When AuCuCl2 (space group P3m1) is calculated with SCAN (remark: doubtful: it includes the strain energy of another functional's geometry), the enthalpy of formation is -0.21 eV/atom.